First-principles data

Compound & Space group & Method & Result \\
\hline
CdCa$_{4}$Te$_{5}$ & I4/mmm, tetragonal & optB88-vdW & directionally averaged hole effective mass (harmonic mean) 0.399 m0 \\
BaYCu2Ge2 & P-3m1 & HSE12+SOC & calculated VBM–CBM gap 0.00 eV \\